First-principles data

A neutral Pt vacancy (Vac_Pt) in Ti2VPt (Fm-3m) (32-atom cell, from the pure elements) was studied in SevenNet-l3i5 (machine-learned potential), where its formation energy E_f equals 4.27 eV.
Within GGA-PBEsol, a neutral Cs vacancy in Cs2ScAgCl6 (Fm-3m) (30-atom cell, from the pure elements) is found to have a formation energy E_f of 4.99 eV.
Within GGA-PBE, a neutral H interstitial defect (H_i) in beta1-trinickel silicide (32-atom cell, Si-rich) is found to have a formation energy E_f of -0.11 eV.
A neutral Ge-on-Si antisite (site 1 of 3) in Ge3Si (P3m1) (36-atom cell, Ge-rich) was studied in r²SCAN (remark: doubtful: it includes the strain energy of another functional's geometry), where its formation energy E_f equals 0.06 eV.
A neutral H interstitial in wurtzite GaN (P63mc) (under +1% of biaxial strain in the (0001) plane, 36-atom cell, N-rich) was studied in PW91 (remark: doubtful: it includes the strain energy of another functional's geometry), where its formation energy E_f equals 2.98 eV.
A neutral Pt-on-Ti antisite defect (PtTi) (11-fold site) in Ti2PtNiSi2 (Pmn2_1) (24-atom cell, from the pure elements) was studied in PET-OMAD-S (machine-learned potential), where its formation energy E_f equals 1.50 eV.
A neutral As-on-Sb antisite defect (AsSb) in In4Sb3As (P-43m) (32-atom cell, from the pure elements) was studied in PW91 (remark: doubtful: it includes the strain energy of another functional's geometry), where its formation energy E_f equals -0.18 eV.
A neutral Si-on-Ge antisite defect (SiGe) (site 3 of 7) in SiGe7 (P3m1) (72-atom cell, Si-rich) was studied in PET-OMat-S (machine-learned potential), where its formation energy E_f equals 0.04 eV.